First-principles data

Hg3TeSe2 [Cc, No. 9] by HSE06 + spin-orbit coupling => intrinsic carrier conc. (T = 300 K) 1.3e+18 per cm³, intrinsic carrier conc. (T = 600 K) 4.5e+18 per cm³, intrinsic carrier conc. (T = 900 K) 9.6e+18 per cm³
AuIn5S8 (gold indium sulfide) [F-43m, No. 216] by HSE06 + spin-orbit coupling => intrinsic carrier conc. (T = 600 K) 3e+17 per cm³, intrinsic carrier conc. (T = 900 K) 3e+18 per cm³
Sb4SiTe7 [P-3m1] by r²SCAN + spin-orbit coupling (remark: The undoped crystal's own electrons and holes change the coefficient by 10 μV/K or more up to 10¹⁸ per cm³ at 300 K, up to 10¹⁹ at 600 K and up to 10²⁰ at 900 K, and the second set's often at heavier doping and lower temperature too. Those values hang on the gap, and on giving electrons and holes the same relaxation time. r2SCAN usually makes a gap too narrow. HSE06 gives these bands a gap of 0.08 eV) => intrinsic carrier conc. (T = 300 K) 1.2e+18 per cm³, intrinsic carrier conc. (T = 600 K) 1.1e+19 per cm³, intrinsic carrier conc. (T = 900 K) 3.6e+19 per cm³
CaRh2Si2 (calcium rhodium silicide) [I4/mmm, No. 139] by r²SCAN + spin-orbit coupling (remark: The undoped crystal's own electrons and holes change the coefficient by 10 μV/K or more up to 10²¹ per cm³ at 300 K, up to 10²¹ at 600 K and up to 10²¹ at 900 K, and the second set's often at heavier doping and lower temperature too. Those values hang on the overlap, and on giving electrons and holes the same relaxation time. HSE06 gives these bands no gap) => intrinsic carrier conc. (T = 300 K) 5.8e+21 per cm³, intrinsic carrier conc. (T = 600 K) 5.8e+21 per cm³, intrinsic carrier conc. (T = 900 K) 5.9e+21 per cm³
BeCu2GeS4 [I-42m, No. 121] by r²SCAN + spin-orbit coupling (remark: The undoped crystal's own electrons and holes change the coefficient by 10 μV/K or more up to 10¹⁸ per cm³ at 600 K and up to 10¹⁹ at 900 K, and the second set's often at heavier doping and lower temperature too. Those values, of which some even have their sign reversed, hang on the gap, and on giving electrons and holes the same relaxation time. r2SCAN usually makes a gap too narrow. HSE06 gives these bands a gap of 1.53 eV) => intrinsic carrier conc. (T = 600 K) 1.2e+17 per cm³, intrinsic carrier conc. (T = 900 K) 2.5e+18 per cm³
GaTi3C2 MAX phase by r²SCAN + spin-orbit coupling (remark: The undoped crystal's own electrons and holes change the coefficient by 10 μV/K or more up to 10²¹ per cm³ at 300 K, up to 10²¹ at 600 K and up to 10²¹ at 900 K, and the second set's often at heavier doping and lower temperature too. Those values hang on the overlap, and on giving electrons and holes the same relaxation time. r2SCAN can close a real gap. HSE06 gives these bands no gap) => intrinsic carrier conc. (T = 300 K) 7.8e+21 per cm³, intrinsic carrier conc. (T = 600 K) 7.8e+21 per cm³, intrinsic carrier conc. (T = 900 K) 7.8e+21 per cm³
HgCu2GeTeSe3 [Cm, No. 8] by HSE06 + spin-orbit coupling => intrinsic carrier conc. (T = 300 K) 1.3e+15 per cm³, intrinsic carrier conc. (T = 600 K) 2.1e+17 per cm³, intrinsic carrier conc. (T = 900 K) 1.8e+18 per cm³
InCuSeS [Cc, No. 9] by r²SCAN + spin-orbit coupling (remark: The undoped crystal's own electrons and holes change the coefficient by 10 μV/K or more up to 10¹⁸ per cm³ at 300 K, up to 10¹⁹ at 600 K and up to 10²⁰ at 900 K, and the second set's often at heavier doping and lower temperature too. Those values, of which some even have their sign reversed, hang on the gap, and on giving electrons and holes the same relaxation time. r2SCAN usually makes a gap too narrow. HSE06 gives these bands a gap of 1.00 eV) => intrinsic carrier conc. (T = 300 K) 4.2e+16 per cm³, intrinsic carrier conc. (T = 600 K) 1.5e+18 per cm³, intrinsic carrier conc. (T = 900 K) 6.7e+18 per cm³
Sr5Sb3F [I4/mcm, No. 140] by r²SCAN + spin-orbit coupling (remark: The undoped crystal's own electrons and holes change the coefficient by 10 μV/K or more up to 10¹⁸ per cm³ at 900 K, and the second set's often at heavier doping and lower temperature too. Those values hang on the gap, and on giving electrons and holes the same relaxation time. r2SCAN usually makes a gap too narrow. HSE06 gives these bands a gap of 0.99 eV) => intrinsic carrier conc. (T = 600 K) 1.6e+16 per cm³, intrinsic carrier conc. (T = 900 K) 4.9e+17 per cm³
Cu2SiS3 [Cmc21, No. 36] by r²SCAN + spin-orbit coupling => intrinsic carrier conc. (T = 900 K) 1.7e+16 per cm³
Hf3Ir5B2 (hafnium iridium boride) [P4/mbm, No. 127] by HSE06 + spin-orbit coupling => intrinsic carrier conc. (T = 300 K) 1.1e+22 per cm³, intrinsic carrier conc. (T = 600 K) 1.1e+22 per cm³, intrinsic carrier conc. (T = 900 K) 1.1e+22 per cm³
Ga2ZnTe3S [P1, No. 1] by HSE06 + spin-orbit coupling => intrinsic carrier conc. (T = 900 K) 8.9e+14 per cm³
HgAg2SiTeS3 [Cm, No. 8] by HSE06 + spin-orbit coupling => intrinsic carrier conc. (T = 600 K) 8.2e+14 per cm³, intrinsic carrier conc. (T = 900 K) 5.6e+16 per cm³
La2PtO4 (lanthanum platinum oxide) [Cmce, No. 64] by r²SCAN + spin-orbit coupling (remark: The undoped crystal's own electrons and holes change the coefficient by 10 μV/K or more up to 10¹⁸ per cm³ at 600 K and up to 10²⁰ at 900 K, and the second set's often at heavier doping and lower temperature too. Those values, of which some even have their sign reversed, hang on the gap, and on giving electrons and holes the same relaxation time. r2SCAN usually makes a gap too narrow. HSE06 gives these bands a gap of 1.76 eV) => intrinsic carrier conc. (T = 600 K) 5.5e+17 per cm³, intrinsic carrier conc. (T = 900 K) 9.4e+18 per cm³
PdCaBN [P4/nmm, No. 129] by HSE06 + spin-orbit coupling => intrinsic carrier conc. (T = 300 K) 1.8e+19 per cm³, intrinsic carrier conc. (T = 600 K) 6.1e+19 per cm³, intrinsic carrier conc. (T = 900 K) 1.3e+20 per cm³
Sr5P4 (strontium phosphide) [Cmce, No. 64] by HSE06 + spin-orbit coupling => intrinsic carrier conc. (T = 900 K) 3.6e+16 per cm³
ordered Hg0.2Cd0.8Te [R3m, No. 160] by HSE06 + spin-orbit coupling => intrinsic carrier conc. (T = 600 K) 5e+15 per cm³, intrinsic carrier conc. (T = 900 K) 1.2e+17 per cm³
SiAsS [P-1] by HSE06 + spin-orbit coupling => intrinsic carrier conc. (T = 900 K) 8e+14 per cm³
LaTe3 (lanthanum telluride) [Cmcm, No. 63] by HSE06 + spin-orbit coupling => intrinsic carrier conc. (T = 300 K) 4.2e+21 per cm³, intrinsic carrier conc. (T = 600 K) 4.3e+21 per cm³, intrinsic carrier conc. (T = 900 K) 4.3e+21 per cm³
Ag2S (silver sulfide) [P212121, No. 19] by HSE06 + spin-orbit coupling => intrinsic carrier conc. (T = 300 K) 1.1e+18 per cm³, intrinsic carrier conc. (T = 600 K) 7.6e+18 per cm³, intrinsic carrier conc. (T = 900 K) 1.9e+19 per cm³
Sr5Te4S [I4/mmm] by r²SCAN + spin-orbit coupling => intrinsic carrier conc. (T = 900 K) 6.7e+14 per cm³
Ba-Sr-Bi compound BaSr2Bi2 [P-3m1, No. 164] by HSE06 + spin-orbit coupling => intrinsic carrier conc. (T = 600 K) 1.2e+15 per cm³, intrinsic carrier conc. (T = 900 K) 1.2e+17 per cm³
ScCuCaTe2Se [Cmcm, No. 63] by HSE06 + spin-orbit coupling => intrinsic carrier conc. (T = 600 K) 8.3e+15 per cm³, intrinsic carrier conc. (T = 900 K) 2.7e+17 per cm³
ordered GaAs0.75P0.25 [P-43m, No. 215] by HSE06 + spin-orbit coupling => intrinsic carrier conc. (T = 900 K) 1.1e+15 per cm³